DFT results

r²SCAN+rVV10 predicts that a surface Si atom (bonded to 3 N, and to O of the adsorbate; 0.1 Å below the adsorbate-free surface's top heavy atom) beside reacted MeOH (split into CH3O (on Si) and H (on N)) on clean β-Si3N4(0001) slab (surface coverage 0.67 nm⁻²) (remark: the surface is metastable, as it has a lower form; other products may be lower) has a smallest bonded Si–N distance of 1.71 Å, a length of the longest silicon–nitrogen bond of 1.80 Å and a length of the Si-O bond to the adsorbed species of 1.60 Å.
PBEsol + transition-state theory with r²SCAN vibrations gives the Y adatom on Al-terminated D019 Al3Y(10-11) (lowest-energy termination, no surface reconstruction) (remark: the same calculation in r2SCAN missed its lab check on pure metals' adatoms; its lowest form is Y on Al's site plus Al adatom; this ideal face wouldn't be stable in equilibrium) a log10 of the single-defect diffusivity in the [010] direction in cm² s⁻¹ at 300 °C of -7.8, a decimal logarithm of the thickness-weighted surface mass diffusivity δD in cm³/s at 100 °C, [010] direction, in the stoichiometric crystal of -34.4, a decimal logarithm of the thickness-weighted surface mass diffusivity δD in cm³/s at 300 °C, [010] direction, in the stoichiometric crystal of -25.3 and a decimal logarithm of the thickness-weighted surface mass diffusivity δD in cm³/s at 400 °C, [010] direction, in the stoichiometric crystal of -22.8.
PBE0-D3(BJ)//ωB97X-D3(BJ) gives gas-phase N2⁺ formation via e⁻ + Ni(CO)(N2) → Ni(CO) + N2⁺ + 2e⁻ (remark: not checked against measurements) a thermochemical threshold at 0 K of 16.96 eV.
r²SCAN with semicore states predicts that a Zn atom (bonded to 4 O at 1.92 to 2.09 Å) in amorphous InGaZnO4 (cooled at 3 K/ps) (defect-free, quenched sample 4) (remark: such values missed their lab check; a learned potential made the glass) has a ⁶⁷Zn C_Q of -26.0 MHz.
DD-RSH-CAM gives S on O's site in alpha-quartz SiO2 [P3221] (remark: the carriers may be the host's own; a charge may not be stable; the host's gap may be too wide) a (+2/+1) defect level above the top of the valence band of 1.83 eV and a (+2/+1) defect level below the bottom of the conduction band of 9.10 eV.
r²SCAN gives an O atom (bonded to 2 In and 2 Zn; 3.12 Å from the defect) at an O vacancy (charge +2; the missing O was bonded to 1 In and 3 Zn; nearest metals Zn at 1.8 Å, Zn at 2.4 Å, Zn at 2.5 Å, Zn at 2.9 Å and In at 3.2 Å) in amorphous multicomponent oxide with In, Ga and Zn cations in a mole ratio of 5:1:6 (remark: not checked against measurements; a learned potential made the glass; without the cell's charged background, about 0.2 eV higher per unit of positive charge; with the core hole its sign may differ) an initial-state contribution to the O 1s binding energy shift from the average over O atoms in the defect-free film of -0.07 eV and an initial-state O 1s core-level shift (CLS) from the same atom's binding energy in the pristine structure of -0.34 eV.
rev-vdW-DF2 gives the reaction SiHBr2* → SiBr2* + H* on Si-terminated TaSi2(10-12) (remark: not checked against measurements) a ΔE_rxn (species adsorbed separately) of -0.12 eV.
r²SCAN gives a substitutional Ru impurity at the Al site in CuAu-I AlAs2Ga (atomically ordered alloy) (remark: this charge state isn't settled) a Bader charge on Ru for defect charge state q = -1 of 0.09 e.
LDA gives polar orthorhombic (Pca21) HfO2 with La on 6.25% of the cation sites and compensating vacancies on 1.56% of the O sites ((111) film at -2% biaxial strain, one quasi-random Hf30La2O63 cell) (remark: not checked against measurements) a lattice parameter a of 5.164 Å, a b lattice parameter of 4.968 Å and a cell length c of 5.023 Å.
optB88-vdW//r²SCAN+rVV10 predicts that an inhibitor layer of butanethiol (bound by BuSH + Cl* → C4H9S* + HCl) on Si(100)-(2×1), with one Cl on each dimer atom (1.18 nm² cell) (remark: r2SCAN+rVV10 missed its lab check on layers' densities and losses; the full layer is unfavourable at 200 °C and 100 Pa; this layer may not form) has a saturation uptake per unit area, until sites run out or further molecules gain over 0.5 eV less than the first of 6.8 molecules per nm².
r²SCAN+rVV10 gives single potassium adatom on suspended monolayer GaS without defects (adsorption site, 64-atom periodic sheet) (remark: the spin state depends on the k-mesh) an absolute HOMO level on the vacuum scale, atom side of -2.45 eV and a LUMO level, with the atom-side vacuum level as zero of -2.35 eV.
LDA gives Zn0.67Mg0.33O (wurtzite), Sn content 2.08% of cation sites, compensating cation vacancies 2.08% of cation sites (fully relaxed, single Zn30Mg16SnO48 SQS, single domain) (remark: not checked against measurements; linear only in small strains) an elastic stiffness C11 of 202 GPa, an elastic stiffness C12 of 124 GPa, an elastic stiffness C13 of 102 GPa, an elastic stiffness C33 of 96 GPa and an elastic stiffness C44 of 42 GPa.
r²SCAN on r²SCAN+rVV10 geometries predicts that intact adsorbed (2,4-dimethylpentadienyl)(ethylcyclopentadienyl)ruthenium on clean Mo(110) (surface coverage 0.89 nm⁻²) (remark: partly dissociated, with a bond stretched by over 18%) has a work function with the adsorbate present of 3.24 eV.
r²SCAN+rVV10 predicts that the band of the Mo-O stretch of O bonded to Al and Mo (one mode per cell) at the reacting site before the step O-MoF5* + H2O → O-MoF4(OH)* + HF (earlier: MoF6 binds at O-H and loses F as HF) on hydroxylated α-Al2O3(0001) surface with 15.3 bridging OH groups per nm² (1.4 nm² per periodic cell) (remark: such values missed their lab check in r2SCAN+rVV10) has an ω_harm of 867 cm-1 and a harmonic wavenumber with deuterium substituted for hydrogen of 867 cm-1.
r²SCAN with HSE06 band edges predicts that a substitutional S impurity at the F site in sellaite (F2Mg) (remark: an unsure finite-size correction; the carriers may be the host's own; a charge may not be stable; the host's gap may be too narrow; this method missed its lab check) has a (+4/+3) defect level above the top of the valence band of 0.78 eV and a (+4/+3) defect level below the bottom of the conduction band of 8.69 eV.
r²SCAN+rVV10 predicts that a free-standing (112) film of 6 cation layers cut from anatase (I41/amd) TiO2 (with 1 × (O replaced by NH) on each face per 29 Å² cell) (remark: not checked against measurements) has a surface excess stress parallel to the cell edge of length 5.34 Å (positive values indicate tension) of -1.40 N/m, a tension-positive surface stress at right angles to the cell's 5.34 Å side of -0.82 N/m and a magnitude of the surface stress f_xy (x along the 5.34 Å cell edge) of 0.00 N/m.
ωB97M-V with measured sublimation enthalpies gives the reaction Al(CH3)3(g) + 1/3 [CuI]3(g) → Cu(s) + Al(CH3)2I(g) + CH3(g) (remark: this method missed its lab check) a reaction enthalpy at 298 K of 0.96 eV.
RPBE gives a fully strained (unrelaxed in-plane) epitaxial Al layer on Nb(110) (remark: the same calculation in r2SCAN+rVV10 missed its lab check on wetting) a per-atom energy of deposited monolayer 1 relative to the unstrained bulk metal (negative if the film wets the substrate) of -0.64 eV, a formation energy per atom of monolayer 2 relative to the unstrained bulk metal of -0.08 eV, a formation energy per atom of monolayer 3 relative to the unstrained bulk metal of 0.04 eV, a first-monolayer wetting energy per unit area relative to the bulk metal (negative = wetting) of -1.32 J/m^2, an adsorption energy per atom of the first monolayer, free-atom reference (positive = exothermic) of 3.80 eV and a burial energy per atom of the first monolayer, below the substrate's top layer of 0.47 eV.
scalar-relativistic r²SCAN predicts that a two-atom system of uncharged Na and Au in free space (lowest state found, V(r)/(Z_1Z_2e²/4πε_0r)) (remark: not checked against measurements) has a screening function of the repulsive pair potential at 0.25 Å of 0.165, a screening function of the repulsive pair potential at 0.3 Å of 0.127, a screening function of the repulsive pair potential at 0.35 Å of 0.0997, a screening function of the repulsive pair potential at 0.4 Å of 0.0798, a screening function of the repulsive pair potential at 0.45 Å of 0.0644 and a screening function of the repulsive pair potential at 0.5 Å of 0.0521.
binary-encounter-Bethe (BEB) theory on Hartree-Fock orbitals with an ωB97M-V threshold gives gaseous Cr(acac)2 (name: bis(acetylacetonato)chromium) (remark: not checked against measurements; Hartree-Fock's electronic state may differ from DFT's) a total electron impact ionisation cross-section at 50 eV of 27.4 Å², a total electron impact ionisation cross-section at 70 eV of 30.1 Å², a total electron impact ionisation cross-section at 100 eV of 30.2 Å², a total electron impact ionisation cross-section at 200 eV of 25.1 Å², a total electron impact ionisation cross-section at 500 eV of 15.3 Å² and a total electron impact ionisation cross-section at 1000 eV of 9.46 Å².
r²SCAN predicts that a substitutional Ta impurity at the Ti site in NTi2 [P4_2/mnm, #136] has a local magnetic moment on Ta of 0.0 Bohr magnetons, a relaxation volume ΔV_rel of 1.8 Å^3 and a closest Ta-N contact of 2.10 Å.
harmonic transition-state theory on RPBE//rev-vdW-DF2 predicts that the reaction Al(C2H5)F2* → AlF2* + C2H5* on Al-terminated Al3Ta(110) has a log10(k_f/s⁻¹) at 200 °C of 3.3, a log10(k_f/s⁻¹) at 300 °C of 5.0, a log10(k_f/s⁻¹) at 400 °C of 6.2, a log10 of the reverse rate coefficient in s⁻¹ per surface site at 300 °C, for unit coverages of the reacting species of 9.9 and a log10 of the fraction of gas-phase collisions with the surface that lead to reaction at 300 °C of -1.7.
r²SCAN+rVV10 predicts that one H2 molecule in amorphous TiSi2O6 (remark: not checked against measurements; a learned potential made the glass) has an activation energy for permeation, from the gas phase to the top of the easiest path through the glass (median of 5 cells) of 0.34 eV and an E_perm incl. ZPE (top of easiest path through the glass vs. free gas, median of 5 cells) of 0.46 eV.
ωB97M(2)//PBE0-D3(BJ) predicts that the gas-phase reaction Ta(NtBu)(NEt2)3 + HF → Ta(NtBu)F(NEt2)2 + HNEt2 (remark: not checked against measurements; the reactants first form a complex; the barrier from the reactants' complex may be much higher) has an enthalpy of activation at 298 K (one step, relative to separated reactants) of -32.9 kJ/mol.
scalar-relativistic LDA predicts that a two-atom system of uncharged Y and Ir in free space (classical trajectories on the repulsive branch of the lowest potential curve found, at the stated c.m. energy) (remark: not checked against measurements) has a transport cross-section σ_tr at E = 100 eV of 4.75 Å², a transport cross-section σ_tr at E = 300 eV of 3.24 Å², a transport cross-section σ_tr at E = 1000 eV of 1.92 Å² and a transport cross-section σ_tr at E = 3000 eV of 1.07 Å².
r²SCAN+rVV10 on rescaled rev-vdW-DF2 geometries gives inward diffusion of B at the Si-terminated tetragonal MoSi2(112) surface (1.2 B atoms/nm², from its most stable site up to 2.15 Å deep to that 2.15 to 4.3 Å deep) (remark: not checked against measurements; a lower route may have been missed) an overall activation energy (no ZPE) of 1.60 eV.
rev-vdW-DF2 predicts that a single Ni adatom on clean tetragonal W2N(001) (β-Mo2N structure) (remark: the same calculation in r2SCAN+rVV10 missed its lab check on metal adatoms; the program warned about an electronic state; the surface is metastable, as it has a lower form; one such structure, met by chance) has an E_ads relative to the isolated atom, incorporated or surface-restructured configuration of -4.884 eV.
r²SCAN on r²SCAN+rVV10 geometries gives a surface Hf atom (bonded to 6 O, and to S of the adsorbate; 1.8 Å below the adsorbate-free surface's top heavy atom) beside intact adsorbed BuSH on hydroxylated (-111) surface of monoclinic HfO2 with 2.3 terminal and 2.3 bridging OH groups per nm² (surface coverage 0.76 nm⁻²) a Bader effective charge of hafnium in the ground state of 2.62 e and a Bader charge on Hf in the core-hole state, including the charge of the hole of 2.73 e.
LAK on r²SCAN geometries gives an In atom (neighbours O at 2.11, 2.15, 2.16 and 2.22 Å; nearest metal In at 3.02 Å; 3.68 Å from the defect) with the most spin in its sphere at an O vacancy holding one H (charge 0; as H on metal; the missing O was bonded to 3 In and 1 Zn; nearest metals In at 2.0 Å, In at 2.1 Å, Zn at 2.4 Å, Zn at 3.2 Å and Zn at 3.2 Å) in amorphous multicomponent oxide with In, Ga and Zn cations in a mole ratio of 2:1:3 (remark: not checked against measurements; a learned potential made the glass; it may ionize in a larger cell; the isotropic part lacks core polarization; this form is never the stable one in HSE06) an A_iso(¹¹⁵In) of 2888 MHz, an A_min(¹¹⁵In) (hyperfine principal value of smallest magnitude) of 2828 MHz, a second-strongest principal hyperfine coupling to the indium-115 nucleus of 2830 MHz and a strongest principal hyperfine coupling to the indium-115 nucleus of 3004 MHz.
RPBE on r²SCAN geometries predicts that interstitial Mo in amorphous TaN (initially placed in the largest voids and relaxed, averaged over sites) (remark: the same calculation in r2SCAN missed its lab check; a learned potential made the glass; the glass settled further at some sites; single hops understate the barrier to diffusion) has a minimum single-hop barrier of 1.72 eV and a saddle-point energy of the lowest-barrier hop relative to bulk Mo of 2.71 eV.
LAK on r²SCAN geometries predicts that 3C-SiC:Al (F-43m, 0.926% of C sites, [Al] = 4.5×10²⁰ cm⁻³) (neutral dopants arranged periodically, fixed undoped r2SCAN cell, without spin-orbit interaction) (remark: not checked against measurements) has a theoretical ΔE_g on doping (host-like band edges) of 0.066 eV.
r²SCAN (VASP) predicts that interstitial N atom at an intrinsic stacking fault (ISF) on (111) in Al [Fm-3m, #225] (with respect to its lowest-energy site in the bulk) (remark: not checked against measurements) has a site energy at 0.8 Å from the fault center with 4 Al neighbors of -0.096 eV, a site energy at 1.5 Å from the fault center with 4 Al neighbors of -0.056 eV, a site energy at 2.9 Å from the fault center with 4 Al neighbors of -0.020 eV, a site energy at 4.1 Å from the fault center with 4 Al neighbors of 0.034 eV and a site energy at 11.6 Å from the fault center with 6 Al neighbors of 0.797 eV.